YSc$_{5}$N$_{6}$ in #10
functional: r²SCAN
mean distance from the Y site to its 6 nearest neighbours: 2.349 Å

K2NaRhH6 in P-3m1
functional: HSE
theoretical band gap: 4.45 eV

GeSi2 in Fddd
functional: AM05
density of states within about 0.2 eV of the Fermi level: 0.417 states/eV per atom

Zr$_{4}$Lu in #87
functional: HSEsol
theoretical band gap: 0.00 eV

ordered In$_{0.25}$Al$_{0.5}$Ga$_{0.25}$Te$_{0.25}$Se$_{0.75}$ in #8
functional: DD-r2SCANH
theoretical band gap: 2.10 eV

VTa$_{5}$ in #123
functional: DFT-LDA
density of states within about 0.2 eV of the Fermi level: 1.481 states/eV per atom

monoclinic Hg2Ge2P3Sb in C2, keeping the Hg2Ge2P3As lattice
functional: mBEEF
theoretical smallest direct gap: 0.242 eV

LiNa2AgI4 in I-42m
functional: GGA-PBEsol
energy of formation: -1.09 eV/atom

CdNaAgSiS$_{4}$ in #82
functional: HSE
remark: without LO-TO splitting
top optical phonon: 525 cm-1

ZrPbP$_{2}$O$_{8}$ in #164
functional: r²SCAN
energy of formation: -2.63 eV/atom

Cu$_{5}$Fe$_{4}$ in #139
functional: GGA-PBEsol
net moment: 1.12 μB/atom

CaBa$_{2}$B$_{2}$SeS$_{5}$ in #8
functional: r²SCAN
mean electron mass: 0.91 m_e